First-principles data

| Crystal | Symmetry | System | Method | Result |
|---|---|---|---|---|
| V5Mn6Si | Cmmm | - | DFT-PBEsol | lattice parameter a 3.995 Å; lattice parameter b 11.99 Å; c 5.651 Å; mass per unit volume 7.516 g/cm³; ⟨d_NN⟩ 2.430 Å; minimum interatomic distance 2.418 Å |
| Zn6Cd3Se3AsTe5 | Cm, No. 8 | far configuration | DFT-r2SCAN | lattice parameter a 14.32 Å; lattice parameter b 12.43 Å; c 12.39 Å; minimum distance between the two arsenic atoms 7.200 Å |
| corundum-type V2O3 | R-3c | Sb substituting for V, 1 in 16 | DFT-r2SCAN | lattice parameter a 5.049 Å; c 13.92 Å; ⟨d⟩ from the doped site to its 6 NNs 2.182 Å; relative change in volume per atom 2.402 % |
| hexagonal Y2O3 | P-3m1, No. 164 | P_O center (6-fold site), on 1 of 27 sublattice sites | DFT-HSE06 | lattice parameter a 3.670 Å; c 5.945 Å; ⟨d⟩ from the doped site to its 6 NNs 2.724 Å; relative change in volume per atom 3.083 % |
| full-Heusler SnRu2Zr | - | Si_Sn center, on 1 of 8 sublattice sites | DFT-r2SCAN | lattice parameter a 6.404 Å; ⟨d⟩ from the doped site to its 8 NNs 2.700 Å; relative change in volume per atom -1.403 % |
| Zn2La13 | P-1, No. 2 | Ga_Zn center, on 1 of 4 sublattice sites | DFT-r2SCAN | lattice parameter a 6.657 Å; lattice parameter b 8.830 Å; c 9.668 Å; ⟨d⟩ from the doped site to its 8 NNs 3.272 Å; relative change in volume per atom 0.050 % |
| antiperovskite Co4N | - | Si_Co center (12-fold site), on 1 of 28 sublattice sites | DFT-r2SCAN | lattice parameter a 3.702 Å; ⟨d⟩ from the doped site to its 12 NNs 2.562 Å; relative change in volume per atom -0.210 % |
| Sc3Si5 | P1, No. 1 | - | DFT-r2SCAN | lattice parameter a 5.327 Å; lattice parameter b 6.913 Å; c 8.430 Å |
| chalcopyrite SnZnAs2 | - | Mg_Sn center, on 1 of 8 sublattice sites | DFT-r2SCAN | lattice parameter a 5.830 Å; c 11.83 Å; ⟨d⟩ from the doped site to its 4 NNs 2.602 Å; relative change in volume per atom -0.636 % |
| Ca2C2At | C2/c, No. 15 | - | DFT-r2SCAN | lattice parameter a 15.26 Å; lattice parameter b 4.308 Å; c 7.272 Å; mass per unit volume 4.459 g/cm³; ⟨d_NN⟩ 2.165 Å; β (conventional cell) 101.8 degrees |
| Zn7Cu2La3 | C2/m, No. 12 | - | DFT-PBEsol | lattice parameter a 9.351 Å; lattice parameter b 5.398 Å; c 9.212 Å |
| ReNbS4 | P-1, No. 2 | Bi_Nb center, on 1 of 6 sublattice sites | r²SCAN+D3(BJ) | lattice parameter a 6.351 Å; lattice parameter b 6.731 Å; c 6.659 Å; ⟨d⟩ from the doped site to its 8 NNs 2.821 Å; relative change in volume per atom 2.903 % |
| AlGa5N5As | Cm, No. 8 | - | DFT-r2SCAN | lattice parameter a 12.22 Å; lattice parameter b 3.306 Å; c 7.909 Å |
| Ga2NAs | Pm, No. 6 | - | DFT-r2SCAN | lattice parameter a 6.260 Å; lattice parameter b 3.585 Å; c 8.863 Å |
| TiSiC2 | R3m, No. 160 | - | DFT-r2SCAN | lattice parameter a 3.185 Å; c 31.98 Å |
| CdAs2 | I4122, No. 98 | Li_Cd center, on 1 of 8 sublattice sites | DFT-r2SCAN | lattice parameter a 8.036 Å; c 4.692 Å; ⟨d⟩ from the doped site to its 4 NNs 2.678 Å; relative change in volume per atom -0.706 % |
| MgCd2S3 | P-3m1 | - | DFT-HSE06 | lattice parameter a 3.798 Å; c 9.320 Å; mass per unit volume 4.925 g/cm³; ⟨d_NN⟩ 2.671 Å; minimum interatomic distance 2.629 Å |
| CaSr3Se4 | Pm-3m, No. 221 | Ag_Sr center, on 1 of 12 sublattice sites | DFT-PBEsol | lattice parameter a 6.092 Å; ⟨d⟩ from the doped site to its 6 NNs 2.936 Å; relative change in volume per atom -1.911 % |
| RhAsP | P21/c | - | DFT-HSE06 | lattice parameter a 5.895 Å; lattice parameter b 5.914 Å; c 5.956 Å; mass per unit volume 7.267 g/cm³; ⟨d_NN⟩ 2.318 Å; β (conventional cell) 113.2 degrees |
| Sn2S3Se | C2 | Sb substituting for S (site 2 of 2), 1 in 18 | DFT-r2SCAN | lattice parameter a 11.89 Å; lattice parameter b 5.862 Å; c 5.985 Å; ⟨d⟩ from the doped site to its 2 NNs 2.813 Å; relative change in volume per atom 0.654 % |
| MnCu4In | P63mc | - | DFT-PBEsol | lattice parameter a 4.870 Å; c 7.816 Å; mass per unit volume 8.769 g/cm³; ⟨d_NN⟩ 2.537 Å; minimum interatomic distance 2.393 Å |
| Sr2NbO4 | I4/mmm | - | DFT-r2SCAN | lattice parameter a 4.015 Å; c 12.67 Å |
| Ni2Pt2FeMn | P1, No. 1 | Au_Ni center, on 1 of 8 sublattice sites | DFT-PBEsol | lattice parameter a 2.679 Å; lattice parameter b 4.478 Å; c 6.384 Å; ⟨d⟩ from the doped site to its 12 NNs 2.696 Å; relative change in volume per atom 2.873 % |
| orthorhombic BeSiN2 | Pna21, No. 33 | In_Be center, on 1 of 8 sublattice sites | DFT-HSE06 | lattice parameter a 5.043 Å; lattice parameter b 5.833 Å; c 4.767 Å; ⟨d⟩ from the doped site to its 4 NNs 2.111 Å; relative change in volume per atom 5.827 % |